First-principles data

We ran DFT-r2SCAN on W solute at the Σ3 (112)[1-10] STGB in fcc Cu (substituting for Cu 2.0 Å from the boundary plane, one solute atom per 0.63 nm²) (remark: this method missed its lab check) and found that its E_seg vs. substitutional solute in bulk Cu (E_seg < 0: segregation favored) is 0.05 eV.